Computed values

Ba₂MgAu₄Ga₃ (P4̄m2) / DFT (r2SCAN) / barium electric field gradient (V_zz) -2.88 ×10²¹ V/m² / quadrupole asymmetry parameter for barium 0.13 / size of the Ba NMR quadrupolar coupling C_Q 16.5 MHz / maximum barium nuclear quadrupole resonance (NQR) frequency 8.25 MHz / magnesium electric field gradient (V_zz) 1.36 ×10²¹ V/m² / quadrupole asymmetry parameter for magnesium 0.00
NaSmS₂ (R3̄m) / DFT (r2SCAN) / sodium electric field gradient (V_zz) -0.064 ×10²¹ V/m² / quadrupole asymmetry parameter for sodium 0.00 / size of the Na NMR quadrupolar coupling C_Q 0.161 MHz / maximum sodium nuclear quadrupole resonance (NQR) frequency 0.081 MHz / sulfur electric field gradient (V_zz) -0.034 ×10²¹ V/m² / quadrupole asymmetry parameter for sulfur 0.00
Ag₂MgZr₂F₁₄ (C2/m) / DFT (r2SCAN) / silver electric field gradient (V_zz) -16.3 ×10²¹ V/m² / quadrupole asymmetry parameter for silver 0.46 / magnesium electric field gradient (V_zz) -0.42 ×10²¹ V/m² / quadrupole asymmetry parameter for magnesium 0.12 / size of the Mg NMR quadrupolar coupling C_Q 2.03 MHz / maximum magnesium nuclear quadrupole resonance (NQR) frequency 0.608 MHz
NbPdAu₂ (P4/mmm) / DFT (r2SCAN) / niobium electric field gradient (V_zz) 2.65 ×10²¹ V/m² / quadrupole asymmetry parameter for niobium 0.00 / size of the Nb NMR quadrupolar coupling C_Q 20.5 MHz / maximum niobium nuclear quadrupole resonance (NQR) frequency 3.42 MHz / palladium electric field gradient (V_zz) 3.58 ×10²¹ V/m² / quadrupole asymmetry parameter for palladium 0.00
La₂Ir₄As₃P (P4̄m2) / DFT (r2SCAN) / lanthanum electric field gradient (V_zz) -1.96 ×10²¹ V/m² / quadrupole asymmetry parameter for lanthanum 0.00 / size of the La NMR quadrupolar coupling C_Q 9.77 MHz / maximum lanthanum nuclear quadrupole resonance (NQR) frequency 2.09 MHz / phosphorus electric field gradient (V_zz) -2.07 ×10²¹ V/m² / quadrupole asymmetry parameter for phosphorus 0.00
CsLi2(OH)3 (P21/m) / DFT (r2SCAN) / cesium electric field gradient (V_zz) 2.75 ×10²¹ V/m² / quadrupole asymmetry parameter for cesium 0.97 / size of the Cs NMR quadrupolar coupling C_Q 0.228 MHz / maximum cesium nuclear quadrupole resonance (NQR) frequency 0.044 MHz / lithium electric field gradient (V_zz) -0.136 ×10²¹ V/m² / quadrupole asymmetry parameter for lithium 0.99
C₂H₇CoO₈P (P2₁/c) / r²SCAN+U+rVV10 / cobalt electric field gradient (V_zz) -11.2 ×10²¹ V/m² / quadrupole asymmetry parameter for cobalt 0.46 / size of the Co NMR quadrupolar coupling C_Q 114 MHz / maximum cobalt nuclear quadrupole resonance (NQR) frequency 23.9 MHz / phosphorus electric field gradient (V_zz) 2.96 ×10²¹ V/m² / quadrupole asymmetry parameter for phosphorus 0.73
C2H5K2NO5S2 (P21/c) / r²SCAN+rVV10 / nitrogen electric field gradient (V_zz) 2.23 ×10²¹ V/m² / quadrupole asymmetry parameter for nitrogen 0.37 / size of the N NMR quadrupolar coupling C_Q 1.10 MHz / maximum nitrogen nuclear quadrupole resonance (NQR) frequency 0.930 MHz
LiTlPbI₄ (P2₁/m) / r²SCAN+rVV10 / lithium electric field gradient (V_zz) -0.014 ×10²¹ V/m² / quadrupole asymmetry parameter for lithium 0.16 / size of the Li NMR quadrupolar coupling C_Q 0.013 MHz / maximum lithium nuclear quadrupole resonance (NQR) frequency 0.007 MHz / thallium electric field gradient (V_zz) -8.26 ×10²¹ V/m² / quadrupole asymmetry parameter for thallium 0.97
NASICON NaSn₂(PO₄)₃ (R3̄c) / DFT (r2SCAN) / sodium electric field gradient (V_zz) -0.93 ×10²¹ V/m² / quadrupole asymmetry parameter for sodium 0.00 / size of the Na NMR quadrupolar coupling C_Q 2.34 MHz / maximum sodium nuclear quadrupole resonance (NQR) frequency 1.17 MHz / tin electric field gradient (V_zz) -0.30 ×10²¹ V/m² / quadrupole asymmetry parameter for tin 0.00
Ba₄Ti₂IrO₁₀ (Cmce) / DFT (r2SCAN) / titanium electric field gradient (V_zz) 0.61 ×10²¹ V/m² / quadrupole asymmetry parameter for titanium 0.62 / size of the Ti NMR quadrupolar coupling C_Q 3.66 MHz / maximum titanium nuclear quadrupole resonance (NQR) frequency 0.753 MHz
MgPd₅Cu₄ (P4/mmm) / DFT (r2SCAN) / magnesium electric field gradient (V_zz) 0.04 ×10²¹ V/m²
FeCo₂Ni (Cmme) / DFT (r2SCAN) / iron electric field gradient (V_zz) 0.34 ×10²¹ V/m² / quadrupole asymmetry parameter for iron 0.72 / nickel electric field gradient (V_zz) -1.70 ×10²¹ V/m² / quadrupole asymmetry parameter for nickel 0.40 / size of the Ni NMR quadrupolar coupling C_Q 6.64 MHz / maximum nickel nuclear quadrupole resonance (NQR) frequency 3.41 MHz
Ag3AlTe4 (I-42m) / r²SCAN+rVV10 / aluminum electric field gradient (V_zz) -0.12 ×10²¹ V/m² / quadrupole asymmetry parameter for aluminum 0.00 / size of the Al NMR quadrupolar coupling C_Q 0.415 MHz / maximum aluminum nuclear quadrupole resonance (NQR) frequency 0.124 MHz / tellurium electric field gradient (V_zz) -6.36 ×10²¹ V/m² / quadrupole asymmetry parameter for tellurium 0.79
YIrCu₄ (F4̄3m) / DFT (r2SCAN) / yttrium electric field gradient (V_zz) 0.00 ×10²¹ V/m² / iridium electric field gradient (V_zz) 0.00 ×10²¹ V/m² / copper electric field gradient (V_zz) -0.75 ×10²¹ V/m² / quadrupole asymmetry parameter for copper 0.00 / size of the Cu NMR quadrupolar coupling C_Q 4.01 MHz / maximum copper nuclear quadrupole resonance (NQR) frequency 2.00 MHz
Sr₂CeHfAs₄ (P2/m) / r²SCAN+rVV10 / hafnium electric field gradient (V_zz) -4.91 ×10²¹ V/m² / quadrupole asymmetry parameter for hafnium 0.05 / size of the Hf NMR quadrupolar coupling C_Q 400 MHz / maximum hafnium nuclear quadrupole resonance (NQR) frequency 85.8 MHz